| compound | symmetry | method | resistivity times mean free path along worst axis [×10⁻¹⁶ Ω m²] |
|---|---|---|---|
| Sc4Ni2In5 | P2/m | r2SCAN meta-GGA | 28.3 |